Simulation summary

Crystal & Space group & Theory & Bandwidth of hyperbolic dispersion [eV] & Mean interband ε″ (800–2500 nm) \\
\hline
SrNiPd$_{2}$In$_{4}$ & R$\bar{3}$m & r2SCAN & 0.00 & 28 \\
Pt$_{4}$GaSb & P4/mmm & r2SCAN & 0.00 & 20 \\
Ta$_{4}$AlC$_{2}$S & P$\bar{6}$m2 & r2SCAN & 0.11 & 46 \\
Y$_{3}$GeN$_{2}$ & P6$_{3}$/mmc & r2SCAN & 0.00 & 22 \\
InTiS$_{2}$ & R$\bar{3}$m & r2SCAN & 0.33 & 21 \\
YIn$_{4}$ & Imma & r2SCAN & 0.00 & 79 \\
Y$_{3}$Cu$_{4}$Zn$_{2}$ & C2/m & r2SCAN & 0.00 & 40 \\
YAu$_{2}$Ga & P6$_{3}$/mmc & r2SCAN & 0.00 & 37 \\
La$_{4}$AuAl$_{3}$ & P4/mmm & r2SCAN & 0.00 & 36 \\
La$_{5}$Au$_{3}$ & P6$_{3}$/mcm & r2SCAN & 0.00 & 48 \\
ordered Nb$_{2}$W$_{0.5}$Mo$_{2.5}$ & P4/mmm & r2SCAN & 0.00 & 34 \\
YSnBi$_{2}$ & P4/mmm & r2SCAN+rVV10 & 0.00 & 36 \\